baddeleyite-type HfO2, calcium–vacancy defect pair (Ca(Hf)–V(O)), charge -2, on the O site with 3 Hf at 2.04 to 2.14 Å, atom: O with 2 Hf at 1.96 to 2.05 Å and 1 Ca at 2.20 Å, 2.2 Å from the defect by r²SCAN ΔSCF (remark: such values missed their lab check) → oxygen 1s core-electron binding energy minus its value at the same site in the defect-free lattice -1.06 eV, O 1s core-level shift with respect to the site-averaged pristine bulk value -1.31 eV, O 1s initial-state CLS vs. the equivalent site in defect-free bulk -1.05 eV, final-state term of the O 1s CLS (referenced to the equivalent site in the defect-free bulk) -0.01 eV
SiO2 (amorphous, OH coverage 4.1 nm⁻²), reaction O-H* + O-B(OEt)2* → (O)2B(OEt)* + EtOH (later ligand exchange; following O-H* + B(OEt)3 → O-B(OEt)2* + EtOH; the grafted B is bonded to one O of the surface), periodic cell with a 1.45 nm² cross section by rev-vdW-DF2//r²SCAN+rVV10 (remark: not checked against measurements; one patch of a glass that a learned potential made) → energy of reaction including desorption of the gaseous product 1.03 eV, reaction energy to the adsorbed products, before desorption 0.66 eV, E_des of the gas-phase product 0.36 eV